First-principles data

When TiSSe in P-3m1, #164 is calculated with DFT (PBE), the density of states within about 0.2 eV of the Fermi level is 0.268 states/eV per atom. We ran DFT (PBEsol) on Fe<sub>6</sub>CoPdNi<sub>2</sub> in P4mm, #99 (uniaxially strained by +3% along [100]) and found that its density of states within about 0.2 eV of the Fermi level is 0.997 states/eV per atom, its spin polarisation near the Fermi level is -53.42 %, its largest spin moment on one atom is 2.818 μB, its energy relative to the unstrained cell is 2.647 meV/atom and its uniaxial stress, positive in tension is 1.946 GPa. When BaAlPb in P-6m2 is calculated with r2SCAN meta-GGA, the density of states within about 0.2 eV of the Fermi level is 0.495 states/eV per atom, the mean Fermi velocity is 5.770 10⁵ m/s, the shear modulus (Hill average) is 24.50 GPa, the Young's modulus (Hill average) is 59.52 GPa, the elastic constant C11 is 74.23 GPa and the elastic constant C12 is 25.58 GPa. We ran DFT (PBEsol) on LaInGa2S6 in P4/mmm and found that its density of states within about 0.2 eV of the Fermi level is 0.719 states/eV per atom. When tetragonal TlNiSb2 in No. 115 is calculated with DFT (PBE), the density of states within about 0.2 eV of the Fermi level is 0.416 states/eV per atom and the mean Fermi velocity is 4.603 10⁵ m/s. When TiNbRu<sub>4</sub>Al<sub>2</sub> in R-3m, #166 (+0.5% biaxial strain parallel to (0001)) is calculated with r2SCAN+rVV10, the density of states within about 0.2 eV of the Fermi level is 0.543 states/eV per atom. We ran DFT-LDA on Sr<sub>2</sub>RuTaO<sub>6</sub> in P4/mmm, #123 (uniaxially strained by +1.5% along [110]) and found that its density of states within about 0.2 eV of the Fermi level is 0.358 states/eV per atom, its spin polarisation near the Fermi level is -13.20 % and its largest spin moment on one atom is 0.589 μB. We ran DFT (PBE) on an atomically thin sheet of NbMoSe<sub>4</sub> (in-plane ε<sub>xx</sub> = ε<sub>yy</sub> = +0.75%) and found that its density of states within about 0.2 eV of the Fermi level is 0.610 states/eV per atom, its energy relative to the unstrained cell is 1.098 meV/atom and its mean in-plane stress, positive in tension is 0.848 N/m.